Q: What does ωB97X-D3(BJ) give for the gas-phase protolysis WOCl4 + (CH3)2NNH2 → WO(CH3N(CH3)NH)Cl3 + HCl?
A: The new W–N bond length in the first product is 1.96 angstrom, the W-N Mayer BO (bond formed, product 1) is 1.48, the Hirshfeld charge of W in the first product is 0.64 e, the length of the new hydrogen–chlorine bond in the second reaction product is 1.28 angstrom and the Mayer bond order of the new H-Cl bond in the second product is 0.99.

Q: What does ωB97X-D3(BJ) give for the gas-phase reaction WF6 + Si(NH2)4 → W(NHSi(NH2)3)F5 + HF (second reactant: a molecular model of an amino group; surface modeled: silicon nitride)?
A: The new W–N bond length in the first product is 1.90 angstrom, the W-N Mayer BO (bond formed, product 1) is 1.41, the Hirshfeld charge of W in the first product is 0.91 e, the length of the new hydrogen–fluorine bond in the second reaction product is 0.93 angstrom and the Mayer bond order of the new H-F bond in the second product is 0.97.

Task: estimate the ωB97X-D3(BJ) result for gaseous W(NH3)⁺ (sextet, cation of: amminetungsten).
Answer: W–N interatomic distance 2.170 angstrom